Calculations on a Ca atom occupying an Y lattice site (CaY) (next to 1 Sc, 8 Y and 4 Zn) in ZnScY2 [P4mm, tetragonal] (substitution level 1/16) with SevenNet-l3i5 (machine-learned potential) yield a substitution energy of 0.3 eV.
With HSE06, we obtain for a W atom occupying a Cr lattice site (WCr) (8-fold site) in Cr3Mo4 [I4/mmm, tetragonal] (substitution level 1/15) a substitution energy of -0.9 eV.
With r2SCAN, we obtain for a F atom occupying an O lattice site (FO) (site 1 of 4) in ZnCuP2O7 [C2, monoclinic] (substitution level 1/28) a substitution energy of 0.7 eV.
Calculations on a Nb atom occupying an Au lattice site (NbAu) (next to 10 Au and 2 Sn) in ζ′-SnAu5 (substitution level 1/20) with PBEsol yield a substitution energy of 0.2 eV.
With PET-MAD-S 1.6 (machine-learned potential), we obtain for a Cu atom occupying a Zn lattice site (CuZn) in InZnAuSc [F-43m, cubic] (substitution level 1/8) a substitution energy of 0.0 eV.
With BEEF-vdW, we obtain for an Ag atom occupying a Cu lattice site (AgCu) in Al7Cu2Hf3 [C2/m, monoclinic] (substitution level 1/6) (remark: doubtful: it includes the strain energy of another functional's geometry) a substitution energy of 0.8 eV.
Calculations on a Mn atom occupying a Co lattice site (MnCo) in CoIrLaSi2 [I-4m2, tetragonal] (substitution level 1/5) with HSE06 (remark: doubtful: it includes the strain energy of another functional's geometry) yield a substitution energy of 1.7 eV.
With MACE-MPA-0+D3(BJ) (machine-learned potential), we obtain for a Fe atom occupying an In lattice site (FeIn) in β-InSe (substitution level 1/16) a substitution energy of 1.7 eV.
Calculations on a Pt atom occupying a Pd lattice site (PtPd) (site 2 of 2) in Pd6FeHf [P63/mmc, hexagonal] (substitution level 1/24) with r2SCAN yield a substitution energy of -0.3 eV.
With HSE06, we obtain for a Nb atom occupying a Pt lattice site (NbPt) (11-fold site) in Pt2Si [P31m, trigonal] (substitution level 1/18) (remark: doubtful: it includes the strain energy of another functional's geometry) a substitution energy of 0.5 eV.
Calculations on a Li substitutional (LiSn) in alpha-Sn [Fd-3m, cubic] (substitution level 1/32) with AM05 (remark: doubtful: it includes the strain energy of another functional's geometry) yield a substitution energy of 1.3 eV.
Calculations on a Ti atom occupying an Al lattice site (TiAl) in B2 AlPd [Pm-3m, cubic] (substitution level 1/16) with r2SCAN (remark: doubtful) yield a substitution energy of 0.8 eV.
Calculations on Y substituting for Ba (site 1 of 2) in Ba3ScIr2O9 [P-3m1] (1 in 6) with vdW-DF-C09 (remark: doubtful: it includes the strain energy of another functional's geometry) yield a substitution energy of -1.0 eV.
Calculations on Pb substituting for Mg in Ba2SrMg [P4/mmm] (1 in 8) with r2SCAN+SOC (remark: doubtful: it includes the strain energy of another functional's geometry) yield a substitution energy of -1.7 eV.
With HSE06, we obtain for Fe substituting for V in a sheet of VPdTe4 (1 in 6) (remark: doubtful: it includes the strain energy of another functional's geometry) a substitution energy of 2.0 eV.
Calculations on an O atom occupying a F lattice site (OF) in TiCaF6 [Fm-3m, cubic] (substitution level 1/24) with r2SCAN yield a substitution energy of 4.3 eV.